- C₁₀H₈N₂O₂Se (P1̄, No. 2): HSE06+D3(BJ) formation energy -0.02 eV per atom
- Hf2CoSi2 (C2/m): BEEF-vdW (remark: doubtful: it includes the strain energy of another functional's geometry) formation energy -0.83 eV per atom
- ZrRh₂Ga (Fm3̄m, No. 225): SOGGA formation energy -0.85 eV per atom
- AuCu₂Hg (I4̄m2, No. 119): r²SCAN+SOC formation energy 0.04 eV per atom